Simulation summary

HSE06 run on tetragonal AuAsO4 (space group I-4), (100) face, 12.1 Å film finished: calculated band gap = 3.42 eV
r2SCAN run on orthorhombic Ba2VO4 (space group Fmmm) (remark: doubtful: the gap is so narrow that the bands may be crossed or inverted) finished: calculated band gap = 0.02 eV
HSE12s run on tetragonal MgYAg2 (space group P4/mmm) finished: calculated band gap = 0.00 eV
HISS run on hexagonal SrCu3Si2 (space group P6_3/mmc), (10-10) face, 10.4 Å film finished: calculated band gap = 0.00 eV
HSE06 run on orthorhombic Ca2LaIr (space group Pnma), (010) face, 9.6 Å film finished: calculated band gap = 0.00 eV
r2SCAN run on tetragonal ThAsS (space group P4/nmm) finished: calculated band gap = 0.00 eV
HSE06 run on CrTiHfN3 (space group P3m1) (remark: not the ground state) finished: calculated band gap = 0.00 eV
r2SCAN+D3(BJ)-ATM run on Ti6N5 (space group C2/m), (110) surface, 4.3 Å film finished: calculated band gap = 0.00 eV
OFR2 run on trigonal In3GaPAs3 (space group P3m1) finished: calculated band gap = 0.00 eV
HSE06 run on orthorhombic VMo2 (space group Cmcm), (010) face, 6.5 Å film finished: calculated band gap = 0.00 eV
CAM-B3LYP run on monoclinic BiSb3S6 (space group P2_1/m) finished: calculated band gap = 3.68 eV
HSE06 run on Au6InBi5 (space group R32) finished: calculated band gap = 0.00 eV